Task: estimate the r2SCAN result for N at the Ir(111)/β-Si3N4(0001) coincidence interface (site of lowest segregation energy, one solute atom per 1.60 nm², near-coincidence match of 25:3 surface cells, in-plane rotation 30°, misfit accommodated by straining Si3N4 3.2% and 3.2%) (remark: an idealized interface, with no sites tried inside the Si3N4).
Answer: shortest N-N distance from the solute 1.25 Å and net Bader charge of the N solute -0.30 e